Simulation summary

Crystal, System, Method, Remark, Result
V_As near the HfO2/GaAs(110) interface, "distance into GaAs from interface 1 of 0.9 Å, interface 1 being the upper (110) face of GaAs against HfO2, neighbours 3 Ga + 1 Hf", HISS, one site in one model; one charge is only metastable; includes a wider rearrangement of the stack; not converged with the cell's size; the same calculation in HSE06 missed its lab check, transition level above valence band of GaAs (+3/+1) -0.17 eV; transition level above valence band of GaAs (+2/+1) -0.81 eV
oxygen vacancy near the interface between Al2O3 and Ga-terminated GaAs(001), "5.9 Å into the amorphous Al2O3 from interface 2, the lower cation-terminated (001) face of GaAs against Al2O3, at a site bonded to 3 Al", r²SCAN, one site in one model; one charge is only metastable; includes a wider rearrangement of the stack; a lower structure may be missing; the same calculation in HSE06 missed its lab check, transition level above valence band of GaAs (+2/+1) 1.99 eV
an As vacancy near the interface of pseudomorphic Al0.25Ga0.75As on GaAs(001), "5.0 Å into the Al0.25Ga0.75As from interface 1, at a site bonded to 1 Al + 3 Ga", r²SCAN, one site in one model; the defect moves or rebonds away from this site; includes a wider rearrangement of the stack; not converged with the cell's size; the same calculation in HSE06 missed its lab check, transition level above valence band of GaAs (-1/-3) 0.76 eV
As vacancy near the interface of pseudomorphic In0.5Ga0.5P on GaAs(001), "4.9 Å into the GaAs from interface 1, site bonded to 4 Ga", r²SCAN, one site in one model; the defect moves or rebonds away from this site; not converged with the cell's size; the same calculation in HSE06 missed its lab check, transition level above valence band of GaAs (-1/-3) 0.63 eV